Computed values

According to r2SCAN meta-GGA, a (100)-oriented surface of Al2Ti in Cmmm, orthorhombic (thickness t = 7.9 Å) has a surface energy of 1.89 J/m2.

According to GGA-PBE, a (110)-oriented surface of BrCaPSr in P4/mmm, tetragonal (thickness t = 12.3 Å) (remark: doubtful: it includes the strain energy of another functional's geometry) has a surface energy of 0.26 J/m2.

At the GGA-PBE level, a (11-20)-oriented surface of C2SiW in P3m1, trigonal (thickness t = 7.8 Å) shows a surface energy of 1.98 J/m2.

At the r²SCAN+rVV10+SOC level, a (010)-oriented surface of CaGaPt in Pnma, orthorhombic (thickness t = 4.4 Å) (remark: doubtful: it includes the strain energy of another functional's geometry) shows a surface energy of 1.11 J/m2.

According to PET-MAD-S 1.6 (machine-learned potential), a (100)-oriented surface of Si2TiZr in Pmn21, orthorhombic (thickness t = 5.5 Å) has a surface energy of 1.97 J/m2.

According to MACE-MPA-0 (machine-learned potential), a (101)-oriented surface of PtRh in P4/mmm, tetragonal (thickness t = 15.8 Å) has a surface energy of 1.79 J/m2.

According to GGA-PBE, a (10-10)-oriented surface of Al2NbRu4Ti in R-3m, rhombohedral (thickness t = 5.0 Å) has a surface energy of 2.68 J/m2.

According to vdW-DF-cx, the (001) surface of Co in Fm-3m (12.1 Å film) (remark: doubtful: it includes the strain energy of another functional's geometry) has a surface energy of 3.30 J/m2. As measured, Co (Fm-3m) has a mean surface energy of 1.95 J/m² (solid-vapour, near melting point).

According to PBE+D3(BJ), a (0001)-oriented surface of ilmenite-type zinc metastannate in R-3, rhombohedral (thickness t = 19.1 Å) (remark: doubtful: it includes the strain energy of another functional's geometry) has a surface energy of 0.69 J/m2.

At the revPBE level, a (100)-oriented surface of As4LaSr2Ta in C2/m, monoclinic (thickness t = 7.1 Å) (remark: doubtful: it includes the strain energy of another functional's geometry) shows a surface energy of 1.00 J/m2.

According to PET-OMat-S (machine-learned potential), the (100) surface of NiFe in Pmmn (6.3 Å film) has a surface energy of 2.38 J/m2.

According to GGA-PBE, a (001)-oriented surface of rock-salt niobium carbide (thickness t = 8.9 Å) (remark: doubtful: it includes the strain energy of another functional's geometry) has a surface energy of 1.30 J/m2. In the lab, NbC (Fm-3m) shows a mean surface energy of 2.35 J/m².

According to DFT-LDA, a (110)-oriented surface of HfN2Ti in P4/mmm, tetragonal (thickness t = 8.8 Å) (remark: doubtful: it includes the strain energy of another functional's geometry) has a surface energy of 1.79 J/m2.

At the optB86b-vdW level, a (010)-oriented surface of MnP-type platinum silicide (thickness t = 7.3 Å) (remark: doubtful: it includes the strain energy of another functional's geometry) shows a surface energy of 1.73 J/m2.

According to revPBE, the (11-20) surface of SiC in P63/mmc (7.1 Å film) (remark: doubtful: it includes the strain energy of another functional's geometry) has a surface energy of 2.81 J/m2. In experiments on SiC (phase not stated), the mean surface energy is 2.8 J/m² (ceramic).

At the revPBE level, a (11-20)-oriented surface of CdMgS4Zn2 in P3m1, trigonal (thickness t = 3.9 Å) (remark: doubtful: it includes the strain energy of another functional's geometry) shows a surface energy of 0.32 J/m2.

At the GGA-PBEsol level, a (100)-oriented surface of MnP-type nickel monosilicide in Pnma, orthorhombic (thickness t = 7.7 Å) (remark: doubtful: it includes the strain energy of another functional's geometry) shows a surface energy of 2.59 J/m2.

According to RPBE, the (010) surface of Ta3CN2 in Amm2 (9.2 Å film) (remark: doubtful: it includes the strain energy of another functional's geometry) has a surface energy of 2.97 J/m2.

At the GGA-PBEsol level, a (110)-oriented surface of niobium phosphide in I41md, tetragonal (thickness t = 5.9 Å) shows a surface energy of 2.49 J/m2.

At the MACE-MPA-0 (machine-learned potential) level, the (11-20) surface of Y2SSe2 in P-6m2 (6.6 Å film) shows a surface energy of 0.66 J/m2.

According to PET-MAD-S 1.6 (machine-learned potential), the (010) surface of PtPdGeSi in P21/m (3.6 Å film) has a surface energy of 1.01 J/m2.

According to LDA (VWN), the (110) surface of L10 NiPt in P4/mmm (9.6 Å film) (remark: doubtful: it includes the strain energy of another functional's geometry) has a surface energy of 2.63 J/m2.

At the r2SCAN meta-GGA level, a (100)-oriented surface of Ca5Sr in C2/m, monoclinic (thickness t = 9.7 Å) (remark: doubtful: it includes the strain energy of another functional's geometry) shows a surface energy of 0.49 J/m2.

At the EAM (force field) level, a (010)-oriented surface of MoW2 in Fmmm, orthorhombic (thickness t = 11.3 Å) shows a surface energy of 2.43 J/m2.